We ran r2SCAN+rVV10 on the intermetallic HgCd$_2$(20$\bar{2}$1) surface (space group #194) and found that its surface formation energy is 0.61 J m⁻². When the 4H-zinc sulphide(11$\bar{2}$0) surface is calculated with r²SCAN, the surface formation energy is 0.52 J m⁻². When the (010) surface of Sc2Zr8Ir9AuSb10 (space group Cm) is calculated with r2SCAN+rVV10 (remark: may be polar), the surface formation energy is 1.86 J m⁻². We ran r²SCAN on the (0001) surface of zinc aluminum arsenide (ZnAl$_5$As$_6$) (space group #157) and found that its surface formation energy is 0.92 J m⁻². We ran r²SCAN on the (210) surface of platinum indium tantalum oxide (PtInTaO$_6$) (space group #102) (remark: may be polar) and found that its surface formation energy is 1.58 J m⁻². When the ZnBe$_4$SiC$_4$(114) surface (space group #115) is calculated with r²SCAN, the surface formation energy is 1.04 J m⁻². We ran r2SCAN+rVV10 on the YO$_2$F(0001) surface (space group #187) (remark: perhaps lowered by a distortion) and found that its surface formation energy is 0.39 J m⁻². When the (11-2) surface of BaYAlTiO6 (space group Cm) is calculated with r²SCAN, the surface formation energy is 1.37 J m⁻². We ran r2SCAN+rVV10 on the (100) surface of In5F12 (space group Im-3) and found that its surface formation energy is 0.32 J m⁻². We ran r²SCAN on the intermetallic Y$_3$MnNi$_8$(10$\bar{1}$1) surface (space group #160) and found that its surface formation energy is 1.73 J m⁻². We ran r²SCAN on the spinel zinc thioaluminate(100) surface (remark: may be polar) and found that its surface formation energy is 0.87 J m⁻². When the (001) surface of RbIrTaO6 (space group Imm2) is calculated with r²SCAN (remark: may be polar), the surface formation energy is 0.80 J m⁻². When the (110) surface of lithium thiogallate (LiGaS$_2$) (space group #122) is calculated with r2SCAN+rVV10, the surface formation energy is 0.69 J m⁻². When the (31$\bar{4}$) surface of scandium titanium tantalum nitride (Sc$_7$Ti$_2$TaN$_{10}$) (space group #12) is calculated with r²SCAN, the surface formation energy is 1.42 J m⁻². When the (0001) surface of AgSe (space group R-3m) is calculated with r²SCAN, the surface formation energy is 0.10 J m⁻². When the intermetallic TiAl$_4$(101) surface (space group #87) is calculated with r²SCAN, the surface formation energy is 1.45 J m⁻².